Computed values

Na2CaH4 [Cmmm], gap: G0W0, wavelength: 589, thickness: 500 | r2SCAN with independent particles and G0W0's gap | electronic contribution to the relative permittivity at the independent-particle level: 2.63
Rb5NaSe3 [Amm2], gap: G0W0, wavelength: 589, thickness: 500 | r2SCAN+rVV10 with independent particles and G0W0's gap | electronic contribution to the relative permittivity at the independent-particle level: 3.39